Computed values

Calculations on the reaction HfCp(NMe2)3 → C11H22HfN3* + H* (by C-H scission; HfCp(NMe2)3 = (cyclopentadienyl)tris(dimethylamido)hafnium) at a full inhibitor layer of 3-hexyne (bound by hexyne → C6H9* + ½ H2; 2.7 per nm²), less one molecule per cell, on Cu (111), bare (1.48 nm² periodic slab model) with r2SCAN+rVV10 (remark: an unconfirmed saddle; the inhibitors move aside, over an unknown barrier) yield an atoms-in-molecules (AIM) charge of the reacting Cu atom at the transition state of 0.08 e, an atoms-in-molecules (AIM) charge of the reacting C atom at the transition state of 0.52 e and an atoms-in-molecules (AIM) charge of the reacting H atom at the transition state of -0.25 e.